First-principles data

formula & case & functional & remark & result \\
\hline
Cu(100) slab, initially bare, with O surface coverage of 23.7 atoms per square nanometre & reaction O(g) → O(surface), 1.01 nm^2 surface supercell & r²SCAN+rVV10 & this method missed its lab check; a rebuilt layer, which a real surface needn't reach; its electronic state is in doubt; r2SCAN+rVV10's magnetism here may be an artefact & mean reaction energy (from zero up to this coverage) -4.35 eV \\
Si(111) with a full top-site Cl termination (one Cl per top Si atom) after adsorbing 6.9 Cl per nm² & reaction 1/2 Cl2(g) → Cl(surface), 1.15 nm^2 surface supercell & HSE06//r²SCAN+rVV10 & r2SCAN+rVV10 missed its lab check on metals; a rebuilt layer, which a real surface needn't reach & mean reaction energy (from zero up to this coverage) -1.07 eV; mean reaction energy (from 5.2 per nm² up to this coverage) -1.58 eV \\